{"formula": "NbW2Ge6", "sg": "C222", "xc": "PBEsol", "E_f [eV per atom]": -0.12}